Calculated properties

HfZrV2Si4 (No. 6) by LDA → formation energy -0.68 eV/atom